Computed values

DFT-r2SCAN predicts that ordered In$_{0.25}$Ga$_{0.75}$N (Cm, #8) has a bulk modulus of 180 GPa.